First-principles data

Au7 In2 Si2 Sr1 (space group C2/m)
functional: r2SCAN
ρλ along the worst axis: 26.4 ×10⁻¹⁶ Ω m²